{"formula": "a free-standing (201) film of 12 cation layers cut from antipolar orthorhombic (Pbca) Hf0.5Zr0.5O2", "case": "indexed on a 10.0 × 5.2 × 5.1 Å cell, Hf and Zr in alternate planes, bare", "xc": "r²SCAN+rVV10", "remark": "this method missed its lab check", "interlayer relaxation between cation layers 1 and 2 relative to the bulk (numbered from the surface, averaged over both faces) [%]": -5.3, "interlayer relaxation between cation layers 2 and 3 relative to the bulk (numbered from the surface, averaged over both faces) [%]": -0.4, "interlayer relaxation between cation layers 3 and 4 relative to the bulk (numbered from the surface, averaged over both faces) [%]": 0.7, "interlayer relaxation between cation layers 4 and 5 relative to the bulk (numbered from the surface, averaged over both faces) [%]": -0.6, "interlayer relaxation between cation layers 5 and 6 relative to the bulk (numbered from the surface, averaged over both faces) [%]": -0.2, "interlayer relaxation between cation layers 6 and 7 relative to the bulk (numbered from the surface, averaged over both faces) [%]": 0.1}
{"formula": "a free-standing (112) film of 8 cation layers cut from tetragonal (P42/nmc) HfO2", "case": "indexed on a 3.6 × 3.6 × 5.2 Å cell, with 1 × (3 O replaced by 2 N) on each face per 36 Å² cell", "xc": "r²SCAN+rVV10", "remark": "not checked against measurements; it may have no barrier to the lower form; only metastable", "interlayer relaxation between cation layers 1 and 2 relative to the bulk (numbered from the surface, averaged over both faces) [%]": -22.1, "interlayer relaxation between cation layers 2 and 3 relative to the bulk (numbered from the surface, averaged over both faces) [%]": 8.7, "interlayer relaxation between cation layers 3 and 4 relative to the bulk (numbered from the surface, averaged over both faces) [%]": -0.9, "interlayer relaxation between cation layers 4 and 5 relative to the bulk (numbered from the surface, averaged over both faces) [%]": 1.8}